Calculated properties

| crystal | space group | case | theory | remark | result |
|---|---|---|---|---|---|
| tetragonal Cu2LuO4 | I4_1/a | (101) face, outermost layer O, subsurface O and 3 Cu, from the bulk band edges | DFT-HSE06 | - | ionization energy 8.40 eV |
| rock salt AlN | - | (210) face, outermost layer AlN, subsurface AlN | DFT-r2SCAN | - | outer atoms move out from slab middle (Al) -0.08 Å; outer atoms move out from slab middle (N) 0.04 Å |
| Bi12GeO20 | I23 | Pb on Bi's site | r²SCAN with HSE06 band edges | further charges may be stable | transition level above valence band (+1/-1) 0.98 eV; transition level below conduction band (+1/-1) 2.65 eV |
| LaRh2SnGe | P4/nmm | (001) surface, ending in La over Ge and, on the other side, ending in Rh over 2 Sn | DFT-r2SCAN | - | mean surface energy 1.57 J/m²; mean tensile surface stress averaged over directions 0.8 N/m |